Computed values

- monoclinic KYbW: r2SCAN0 computed band gap 6.30 eV
- Ba3Er2P4S16 (Pbcn): HSEsol (remark: 4f levels left out) computed band gap 3.35 eV